DFT results

When chalcopyrite CuBTe2 is calculated with HSE06+D3, the volume is 20.7 Å3/atom.
We ran r2SCAN meta-GGA on Li2BaCd4 [I4/mmm, tetragonal] and found that its bulk modulus B is 33 GPa.
When the (10-12) face of CaAs2O6 [P6_3/mcm, hexagonal] is calculated with r2SCAN meta-GGA, the specific surface energy is 1.02 J m⁻².
When rutile NbO2 [P42/mnm] is calculated with r2SCAN meta-GGA, the formation energy from the elements is -2.74 eV per atom. Experiment gives it a formation enthalpy of -190.9 kcal/mol (tetragonal, TiO2 type, 298 K).
When MgTa3N4 [P-3m1, trigonal] is calculated with r2SCAN meta-GGA, the bulk modulus B is 292 GPa.
When GeWO4 [C2/m, monoclinic] is calculated with r2SCAN meta-GGA, the E_compound − E_competing phases is 66 meV atom⁻¹.
When TiNbTe3 [Cm, monoclinic] is calculated with r²SCAN+rVV10, the volume is 25.5 Å3/atom.
When Cd2GeSiP4 [I-4, tetragonal] is calculated with r2SCAN meta-GGA, the mass density is 4.28 g/cm3, the E_compound − E_competing phases is -1 meV atom⁻¹ and the E_coh is 3.26 eV per atom.
We ran r2SCAN meta-GGA on TiNb3 [Immm, orthorhombic] and found that its shear modulus is 29 GPa and its Young's modulus (Y) is 81 GPa. Experiment gives Ti0.25Nb0.75 (alloy, Im-3m) a Young's modulus of 104 GPa (298 K, dynamic impact).
We ran HSE06 hybrid DFT on Li3SeF [Pm-3m, cubic] and found that its formation energy from the elements is -2.00 eV per atom.
We ran Boltzmann equation in r²SCAN+U, with Hg's mass set to 23 on HgNiO2 [R-3m, rhombohedral] (temperature: 300, mass of: Hg, mass: 23.0) and found that its mean relative phonon linewidth at 300 K (BTE, r2SCAN+U, one element's mass changed) is 1.20 %, its fraction of κL due to wave-like tunneling at 300 K from the r2SCAN+U Boltzmann transport equation with one element's atomic mass altered is 1.00 %, its τ_4ph⁻¹/τ_tot⁻¹ of heat-carrying modes (300 K, BTE, r²SCAN+U, modified mass for one element) is 5.0 % and its phonon mean free path at 50% cumulative lattice thermal conductivity at 300 K (BTE, r2SCAN+U, one element's mass changed) is 43.5 nm.
When Ti2Ta3 [R-3m, rhombohedral] is calculated with r²SCAN+rVV10, the largest atom-resolved magnetic moment is 0.61 μ_B, the magnetization is 0.00 T, the spin polarization ratio at the Fermi energy (absolute value) is 0.00 % and the E(lowest non-FM order) − E(FM) is -4 meV per magnetic atom.
We ran r²SCAN+U on Zn3Mn5O8 [P-4, tetragonal] and found that its bulk modulus B is 130 GPa.
When HfB2O5 [P21/c] is calculated with HSE06 hybrid DFT, the volume is 8.5 Å3/atom.
When Mg4Al2Te7 [C2] is calculated with r²SCANh, the volume is 33.3 Å3/atom.
When Au2GaAlS4 [P2/m, monoclinic] is calculated with r²SCANh, the magnetic moment per atom is 0.00 μ_B/atom.